DFT results

We ran r2SCAN+rVV10 on the ligand transfer F* + Hhfac → hfac* + HF, which hands hfac to a top Si atom (originally bonded to 3 O and 1 F) on amorphous SiO2 with 4.1×10¹⁴ F atoms/cm² (lateral cell area of 1.45 nm²) (remark: one patch of a glass that a learned potential made) and found that its change in zero-point energy from the adsorbed state to the transition state is -0.06 eV, its zero-point energy correction to the transition-state energy, relative to the separated reactants is -0.05 eV, its zero-point correction to the adsorption energy before reaction is 0.02 eV and its zero-point correction to ΔEr, non-interacting reactants to non-interacting products is -0.10 eV.
We ran HSE06 on r2SCAN geometries on an In atom (bonded to 5 O; to 6 O without the defect; 2.40 Å from the defect) at an O vacancy (charge +2; the missing O was bonded to 2 In, 1 Ga and 1 Zn; nearest metals In at 2.3 Å, Zn at 2.4 Å, In at 2.4 Å, Ga at 2.7 Å and Zn at 3.2 Å) in amorphous InGaZnO4 generated with a cooling rate of 3 K/ps (remark: such values missed their lab check, which had only other elements; a learned potential made the glass) and found that its ¹¹⁵In NQCC (C_Q) is -150 MHz.
We ran r2SCAN with HSE06 band edges on Si_O in monoclinic hafnia (Wyckoff position 4e, coordinated by 3 Hf and 1 O at an average distance of 2.19 Å) (remark: such peaks were too low in GaN) and found that its emission peak energy for radiative electron capture in charge state +3 is 1.76 eV.